Simulation summary

We ran DFT-HSE06 on Hg$_2$CsBr$_5$ [No. 11] and found that its theoretical least direct gap is 3.03 eV, its theoretical band gap with spin-orbit coupling is 2.89 eV and its theoretical least direct gap with spin-orbit coupling is 2.89 eV.
When C15H13FN2O3 [P-1] is calculated with DFT-HSE06, the theoretical least direct gap is 4.01 eV and the theoretical band gap with spin-orbit coupling is 3.96 eV.
We ran DFT-HSE06 on aluminum thiophosphate [No. 2] and found that its theoretical least direct gap is 3.52 eV and its theoretical band gap with spin-orbit coupling is 3.42 eV.
We ran DFT-HSE06 on Ag2ZnP2O7 [P42/mnm] and found that its theoretical least direct gap is 4.04 eV and its theoretical band gap with spin-orbit coupling is 3.94 eV.
We ran DFT-HSE06 on Cs3K2OsO6 [C2/m] and found that its theoretical least direct gap is 1.08 eV.
When CdRhIO6 [P-31c] is calculated with DFT-HSE06, the theoretical least direct gap is 2.61 eV, the theoretical band gap with spin-orbit coupling is 2.35 eV and the theoretical least direct gap with spin-orbit coupling is 2.58 eV.
We ran DFT-HSE06 on AgSrF$_4$ [No. 140] and found that its theoretical least direct gap is 3.21 eV.
We ran DFT-HSE06 on C14H12Cl2Te2 [C2/c] and found that its theoretical least direct gap is 2.95 eV, its theoretical band gap with spin-orbit coupling is 2.90 eV and its theoretical least direct gap with spin-orbit coupling is 2.94 eV.